## monoclinic palladium selenate (C2/c), uniaxial strain ε = +2.4% along [100]
SevenNet-l3i5 (machine-learned potential) results
strain energy: 0.532 meV/atom
tension-positive uniaxial stress: 0.440 GPa

## cubic Cd1 Mn4 Nb1 (F-43m)
HSE06 results
remark: without LO-TO splitting
maximum zone-center phonon frequency (no LO-TO splitting): 382 cm^-1

## SiGe (Imm2), at 1.5 GPa
PBEsol on HSE06 bands with spin–orbit coupling results
remark: doubtful
electron mobility averaged over all directions at 300 K: 4730 cm2/V·s
isotropically averaged hole mobility (T = 300 K): 1780 cm2/V·s

## orthorhombic N2 Nb1 V1 (Imm2), uniaxial strain ε = -1.2% along [001]
vdW-DF-cx results
average DOS within approximately ±0.2 eV of the Fermi level: 0.144 states/eV per atom

## monoclinic lithium metasilicate (Cc)
r2SCAN results
remark: without LO-TO splitting
maximum zone-center phonon frequency (no LO-TO splitting): 1029 cm^-1

## tetragonal Ca1 Ge1 P1 Ru2 (I4mm)
HSE06 results
frequency of the lowest Γ-point optical mode (negative values denote imaginary frequencies): 162.1 cm^-1

## GdIr2Ga2 (I4/mmm), +2% uniaxial strain along [001]
PBEsol results
frequency of the lowest Γ-point optical mode (negative values denote imaginary frequencies): 69.99 cm^-1

## CoSn2I6 (C2/m)
r2SCAN+rVV10 results
ρ: 5.144 g/cc
mean distance to the closest neighbouring atom: 2.948 Å
lattice parameter along the a axis: 16.07 Å
length of lattice vector b: 4.277 Å
cell length c: 10.26 Å
interaxial angle β in the conventional cell: 104.4 deg

## MoSi2-type Au2Al (I4/mmm)
r2SCAN+SOC results
average DOS within approximately ±0.2 eV of the Fermi level: 0.229 states/eV per atom
mean Fermi speed: 11.78 10⁵ m/s

## rhombohedral lanthanum dibromide (R3m), +2.4% equibiaxial strain in (0001), other strain components zero
vdW-DF3-opt1 results
remark: doubtful: the average over energy may be far from the value at the Fermi level itself, and can even change the other way
average DOS within approximately ±0.2 eV of the Fermi level: 1.519 states/eV per atom

## cubic Ga1 Ir1 Mg1 Ti1 (F-43m)
r2SCAN results
harmonic mean of the directional hole effective masses: 0.678 mₑ
isotropic shear modulus μ (Hill approximation): 63.78 GPa
Hill-averaged Young's modulus: 169.2 GPa
C11: 195.6 GPa
C12: 146.0 GPa

## orthorhombic Al1 Co1 Ru1 (Cmcm), biaxially strained by -1.6% in the (001) plane
HSE12 results
calculated electronic band gap: 0.00 eV